Computed values

formula; case; functional; remark; result
amorphous ternary oxide containing gallium and zinc in a mole ratio of 2 to 1; "Ga atom (bonded to 4 O; 3.26 Å from the defect) at an O vacancy (charge +2; the missing O was bonded to 3 Ga; nearest metals Ga at 2.7 Å, Ga at 2.7 Å, Ga at 3.3 Å, Zn at 3.3 Å and Ga at 3.3 Å)"; DFT-r2SCAN; "such values missed their lab check; a learned potential made the glass"; "C_Q(⁷¹Ga) -30.5 MHz; asymmetry ηQ of the quadrupole coupling tensor 0.41"
am-Ga2O3; "Ga atom (bonded to 4 O; 3.97 Å from the defect) at an O vacancy (charge +2; the missing O was bonded to 2 Ga; nearest metals Ga at 2.5 Å, Ga at 2.9 Å, Ga at 3.2 Å, Ga at 3.4 Å and Ga at 3.6 Å)"; HSE06 on r2SCAN geometries; "such values missed their lab check; a learned potential made the glass; includes a lasting rearrangement of the glass"; C_Q(⁷¹Ga) -12.6 MHz
amorphous InGaZnO_x (In/Ga/Zn molar ratio 2/3/1); "Ga atom (neighbours O at 1.87, 1.92, 2.02 and 2.12 Å; H at 1.63 Å; nearest metal In at 3.02 Å; 1.63 Å from the defect) at an O vacancy holding one H (charge +1; as H on metal; the missing O was bonded to 1 In and 2 Ga; nearest metals Ga at 1.6 Å, In at 2.5 Å, Ga at 2.8 Å, Ga at 2.8 Å and In at 3.2 Å)"; LAK on r2SCAN geometries; "such values missed their lab check; a learned potential made the glass; includes a lasting rearrangement of the glass"; "C_Q(⁷¹Ga) -26.9 MHz; asymmetry ηQ of the quadrupole coupling tensor 0.64"
amorphous ternary oxide containing gallium and zinc in a mole ratio of 5 to 1; "Ga atom (bonded to 4 O; 2.81 Å from the defect) at interstitial H (charge +1; as a hydroxyl; nearest metals Ga at 2.5 Å, Ga at 2.5 Å, Ga at 2.8 Å, Zn at 3.1 Å and Zn at 3.3 Å)"; HSE06 on r2SCAN geometries; "such values missed their lab check; a learned potential made the glass"; C_Q(⁷¹Ga) -7.6 MHz